DFT results

| Formula | Space group | Theory | Remark | ΔH$_f$ [eV/atom] | experiment |
|---|---|---|---|---|---|
| trigonal Sn$_2$SSe$_2$Te | P3m1 | r2SCAN+rVV10 | - | -0.37 | - |
| stannite Cu2HgSiTe4 | I-42m | r2SCAN | - | -0.15 | - |
| tetragonal ScPt$_2$Zn | I4/mmm | PET-MAD-S 1.6 (machine-learned potential) | - | -1.06 | - |
| orthorhombic Cd$_2$HgZnSTe$_3$ | Amm2 | PBEsol | - | -0.33 | - |
| BVO4 | I-4 | r2SCAN | - | -2.49 | - |
| Cs2PbZnF6 | Fm-3m | r2SCAN | - | -2.76 | - |
| V3WAl2C2 | P3m1 | PBEsol | - | -0.47 | - |
| tetragonal LaMg$_6$Al$_2$ | P4/mmm | PBEsol | - | -0.13 | - |
| rhombohedral Pb$_4$SSe$_3$ | R3m | SCAN | doubtful: it includes the strain energy of another functional's geometry | -0.42 | - |
| rhombohedral LiFeZrSnO$_6$ | R3 | r2SCAN | not the ground state | -2.32 | - |
| tetragonal Cd$_4$Cu$_4$As$_3$P | I4mm | HSE06 | - | -0.08 | - |
| Hf2GaSi3 | R-3m | MS2 | doubtful: it includes the strain energy of another functional's geometry | -0.06 | - |
| tetragonal Fe$_2$CuAl$_3$ | P4/mmm | TM | doubtful: it includes the strain energy of another functional's geometry | -0.30 | - |
| tetragonal NaCaAsO$_4$ | I$\bar{4}$ | r2SCAN | - | -2.12 | - |
| TiAl3 | P4/mmm | PET-OMat-S (machine-learned potential) | - | -0.19 | TiAl3 (I4/mmm): formation enthalpy = -34 kcal/mol, or -0.369 eV/atom |
| Zr2AuGa | Cmmm | MS-PBEl | - | -0.62 | - |
| trigonal SbB$_3$P$_2$As$_2$ | P3m1 | PBEsol | - | -0.11 | - |
| tetragonal AgGa$_3$As$_2$Te$_2$ | P$\bar{4}$m2 | r2SCAN | - | -0.36 | - |
| Sc8Zr2LiZn | I4/mmm | MACE-MPA-0 (machine-learned potential) | - | -0.02 | - |
| tetragonal CdLa$_2$N$_2$ | I4/mmm | PBEsol | - | -1.00 | - |
| Ti3In | P4/mmm | SCAN | doubtful: it includes the strain energy of another functional's geometry | -0.17 | - |
| Li3PSSe3 | Cm | r2SCAN | - | -0.94 | - |
| cubic V$_6$IrGa | Pm$\bar{3}$ | r2SCAN-L | - | -0.36 | - |
| tetragonal TaRu$_3$Si$_2$ | P4/mmm | PET-OMat-S (machine-learned potential) | - | -0.54 | - |
| orthorhombic PtPdAg$_4$ | Pmmm | vdW-DF3-opt1 | - | -0.02 | - |
| Sc2InAlGa2N6 | Pm | SOGGA | - | -0.88 | - |
| rhombohedral Ba$_2$IrCu | R3m | LDA | - | -0.12 | - |
| orthorhombic Pb$_2$Nb$_2$O$_7$ | Cmc2$_1$ | SevenNet-0 (machine-learned potential) | - | -2.13 | - |
| rhombohedral Ti$_3$NbCu$_2$Al$_6$ | R3m | PBEsol | - | -0.39 | - |
| tetragonal Nb$_2$Se | P4/nmm | r2SCAN+D3(BJ) | - | -0.63 | - |
| orthorhombic ScAlN$_2$ | Pmmn | PET-OMat-S (machine-learned potential) | - | -1.54 | - |
| orthorhombic TiVSi$_2$ | Pmc2$_1$ | PBEsol | - | -0.64 | - |